Computed values

[rev-vdW-DF2] bare Cu(100), ordered monolayer of the phosphonic acid C10H6F17O3P (R-PO(OH)2 → RPO3* + H2, R = 1H,1H,2H,2H-perfluorodecyl), 2.63 molecules per nm², 1 per cell (remark: this kind of calculation missed its lab check): monolayer thickness (from the uncoated surface's top atom to the molecules', not counting H) = 12.2 Å
[scalar-relativistic PBE0] single gas-phase pair of neutral In and Pb atoms, lowest-energy electronic solution found, vs. two non-interacting atoms (remark: not checked against measurements): interaction energy (0.4 Å apart) = 8745.2 eV, interaction energy (0.45 Å apart) = 6127.7 eV, interaction energy (0.5 Å apart) = 4446.9 eV, interaction energy (0.6 Å apart) = 2508.8 eV, interaction energy (0.7 Å apart) = 1457.4 eV, interaction energy (0.8 Å apart) = 873.0 eV
[RPBE] a single Cu adatom on one layer of pseudomorphic Ag on W(110) (remark: the same calculation in r2SCAN+rVV10 missed its lab check on metal adatoms; the clean slab's structure differs between functionals; the added element's arrangement is assumed): adsorption energy from the free atom (negative if bound) = -2.233 eV
[HSE06 (partly with r2SCAN force constants) + T-matrix and Boltzmann transport] zinc-blende GeSi, silicon-site beryllium (Be_Si), ordered approximant, net defect charge -2 e, e-ph scattering omitted (remark: the same calculation in r2SCAN missed its lab check on dopants that give free carriers; the change in the bonds probably reaches beyond the atoms calculated; the real, disordered material conducts heat much less well): lattice thermal conductivity at 300 K (1e17 defects/cm³) = 133 W/(m K), lattice thermal conductivity at 300 K (1e18 defects/cm³) = 132 W/(m K), lattice thermal conductivity at 300 K (1e19 defects/cm³) = 128 W/(m K), lattice thermal conductivity at 300 K (1e20 defects/cm³) = 101 W/(m K), lattice thermal conductivity at 300 K (1e21 defects/cm³) = 45.0 W/(m K)
[harmonic transition-state theory on r2SCAN+rVV10//rev-vdW-DF2] SiSiSi* → Si2* + Si* on Mo(110) (remark: the same calculation in rev-vdW-DF2 missed its lab check on barriers; no saddle, as the path falls straight to the products): log10 of the forward rate constant in s⁻¹ (200 °C) = 6.0, log10 of the forward rate constant in s⁻¹ (300 °C) = 7.1, log10 of the forward rate constant in s⁻¹ (400 °C) = 7.9, log10 of the backward rate constant in s⁻¹ (300 °C, per site at unit coverages) = 5.5
[PBEsol ΔSCF on r2SCAN+rVV10 geometries] O-terminated TiN(111) (1 ML of O on the sites of the next N layer, with H on one third of the O atoms), O atom (in HO2; bonded to H and O, and to Ti of the surface) of reacted O2 (turned into HO2 (with H from the slab, on Ti)), θ = 1.08 nm⁻² (remark: its lab check passed, but had no case like this; an idealized termination; other products may be lower): core-level O 1s binding energy (from the Fermi level, calibrated to one measured line) = 533.26 eV
[r2SCAN] silicon-I, silicon-gold pair (Si_i–Au_Si), charge -1, C3v symmetry, atom: the defect's Si, with 1 Au and 9 Si as neighbours: on-site force constant (stiffest axis, with all other atoms held) = 15.4 eV/Å², on-site force constant (middle axis, with all other atoms held) = 6.51 eV/Å², on-site force constant (softest axis, with all other atoms held) = 6.50 eV/Å²
[PBEsol] quartz (silicon dioxide) (P3221), copper interstitial migration, path: the lowest for long-range travel along one line, charge +1 (remark: not checked against measurements): migration barrier = 0.07 eV, migration volume (positive if pressure raises the barrier) = 0.9 Å³, slope of the migration barrier with tensile biaxial strain in the (001) plane = -4 meV/%, slope of the migration barrier with tensile strain under uniaxial stress along [100] (minimum over orientations) = -17 meV/%, slope of the migration barrier with tensile strain under uniaxial stress along [100] (maximum over orientations) = 6 meV/%